First-principles data

compound; space group; theory; energy of the lowest opposite-spin conduction state above the conduction band minimum [eV]; CB to CB+1 separation ΔE at the CBM k-point [eV]; minimum energy spacing between the highest and second-highest valence bands near the band edge [eV]; hole effective mass in the lightest direction [m_0]; highest hole effective mass in any crystal direction [m_0]; energy separation between the VBM and the opposite-spin valence band edge [eV]; experimental value
hexagonal SiC; P63, no. 173; a calculation of effective masses (r2SCAN on HSE06's structure, without spin-orbit coupling); 0.00; 1.24; 0.21; 0.32; 1.47; 0.00; SiC (4H, P63mc): hole mass = 1 m_e (300 K)
Pb3O4; P42/mbc; a calculation of effective masses (r2SCAN on HSE06's structure, without spin-orbit coupling); 0.00; 1.10; 0.00; 1.54; 1.96; 0.00; -
monoclinic Zn3Al4O9; C2/c, no. 15; a calculation of effective masses (r2SCAN on HSE06's structure, without spin-orbit coupling); 0.00; 1.03; 0.01; 3.43; 4.85; 0.00; -
tetragonal Bi2MgO4; P42/mbc, no. 135; a calculation of effective masses (r2SCAN on HSE06's structure, without spin-orbit coupling); 0.00; 0.41; 0.00; 1.64; 3.95; 0.00; -
Bi2Si3O9; P63/m; a calculation of effective masses (r2SCAN on HSE06's structure, without spin-orbit coupling); 0.00; 1.35; 0.23; 1.59; 3.17; 0.00; -
SrO; P63/mmc; a calculation of effective masses (r2SCAN on HSE06's structure, without spin-orbit coupling); 0.00; 0.15; 0.00; 3.63; 7.27; 0.00; -
rhombohedral Tm2(CN2)3; -; a calculation of effective masses (r2SCAN on HSE06's structure, without spin-orbit coupling); 0.00; 0.28; 0.00; 1.78; 3.59; 0.00; -
luzonite-type In0.25Ga0.75N; -; a calculation of effective masses (r2SCAN on HSE06's structure, without spin-orbit coupling); 0.00; 2.34; 0.00; 1.12; 1.12; 0.00; -
monoclinic BiAsO4; P21/m, no. 11; a calculation of effective masses (r2SCAN on HSE06's structure, without spin-orbit coupling); 0.00; 0.68; 0.00; 0.63; 4.12; 0.00; -
CaFe2O4-type BaLa2O4; -; a calculation of effective masses (r2SCAN on HSE06's structure, without spin-orbit coupling); 0.00; 0.51; 0.00; 2.13; 11.76; 0.00; -